Computed values

The (11-20) surface of VMoN2 (vanadium molybdenum nitride) (P-6m2) (8.4 Å film) was studied in r2SCAN+D3(BJ)-ATM, where its density of states N(E) averaged over approximately EF ± 0.2 eV equals 0.415 states/eV per atom.

Rb2VCl4Br2 (I4/mmm) was studied in mBEEF, where its density of states N(E) averaged over approximately EF ± 0.2 eV equals 0.534 states/eV per atom, its spin polarization around the Fermi energy equals 100 % and its largest single-site spin moment (m_max) equals 1.210 μ_B.

Within N12, the (10-11) surface of intermetallic Ta7Cr6 (R-3m) (12.6 Å film) is found to have a density of states N(E) averaged over approximately EF ± 0.2 eV of 1.085 states/eV per atom.

The (11-20) surface of ScHfN (scandium hafnium nitride) (P3m1) (8.0 Å film) was studied in HSE06, where its density of states N(E) averaged over approximately EF ± 0.2 eV equals 0.541 states/eV per atom.

The (10-10) surface of ScNi2Sb (scandium nickel antimonide) (P63/mmc) (3.6 Å film) was studied in LDA (remark: doubtful: the average over energy may be far from the value at the Fermi level itself, and can even change the other way), where its density of states N(E) averaged over approximately EF ± 0.2 eV equals 0.658 states/eV per atom.

Within BEEF-vdW, intermetallic Ba2Pt2In (C2/c) is found to have a density of states N(E) averaged over approximately EF ± 0.2 eV of 0.446 states/eV per atom.

Within PBEsol, the (001) surface of ScZrGe (scandium zirconium germanide) (P4/nmm) (22.5 Å film) is found to have a density of states N(E) averaged over approximately EF ± 0.2 eV of 0.751 states/eV per atom.

Within r2SCAN+SOC, the (100) surface of intermetallic Yb3Co (Pnma) (3.6 Å film) (remark: 4f moments left out) is found to have a density of states N(E) averaged over approximately EF ± 0.2 eV of 0.558 states/eV per atom, a largest single-site spin moment (m_max) of 1.366 μ_B and a magnitude of the largest atomic orbital magnetic moment of 0.052 μ_B.